formula	case	method	sum of the sphere-projected local magnetic moments on the GeCl at 15.8 fs [Bohr magnetons]	sum of the sphere-projected local magnetic moments on the GeCl at 32.64 fs [Bohr magnetons]	sum of the sphere-projected local magnetic moments on the GeCl at 51.77 fs [Bohr magnetons]	sum of the sphere-projected local magnetic moments on the GeCl at 78.95 fs [Bohr magnetons]	sum of the sphere-projected local magnetic moments on the GeCl at 105.03 fs [Bohr magnetons]	sum of the sphere-projected local magnetic moments on the GeCl at 131.23 fs [Bohr magnetons]
initially bare Ge(100), with buckled dimers (p(2×2)), then modified (added Cl: 6.3 per nm²)	recoil ejection of GeCl from the surface, kick along the outward normal to the group GeCl as a whole, which has 3 Ge-Ge bonds to the surface and whose Ge lies 2.03 Å below the highest atom, 1.28 nm² cell at 0 K, one trajectory after a recoil of 6.591 eV	r²SCAN molecular dynamics	0.00	0.00	0.00	0.10	0.02	0.00